Calculated properties

Task: estimate the HSE06 on r2SCAN geometries result for a Zn atom (with a share of the trapped electrons; neighbours O at 1.96, 2.03 and 2.24 Å; nearest metal Zn at 2.52 Å; 1.94 Å from the defect) at an O vacancy holding one H (charge -1; as H on metal; the missing O was bonded to 1 In and 3 Zn; nearest metals Zn at 1.7 Å, Zn at 1.9 Å, In at 2.1 Å, Zn at 2.6 Å and Zn at 2.9 Å) in amorphous In-Zn oxide (In:Zn = 1:5) (remark: such values missed their lab check; a learned potential made the glass; it may ionize in a larger cell; metals trap two of the electrons, and in HSE06 such forms are almost never as stable as charge +1).
Answer: nuclear quadrupole coupling constant C_Q of ⁶⁷Zn 19.5 MHz and η (EFG) 0.66

Task: estimate the HSE06 on r2SCAN geometries result for a Zn atom (bonded to 3 O and 1 H; to 4 O without the defect; 1.72 Å from the defect) at an O vacancy holding one H (charge +1; as H on metal; the missing O was bonded to 1 Ga and 3 Zn; nearest metals Ga at 1.7 Å, Zn at 2.0 Å, Zn at 2.3 Å, Zn at 2.4 Å and Zn at 3.4 Å) in amorphous gallium zinc oxide with an atomic Ga:Zn ratio of 1:5 (remark: such values missed their lab check; a learned potential made the glass).
Answer: nuclear quadrupole coupling constant C_Q of ⁶⁷Zn -18.1 MHz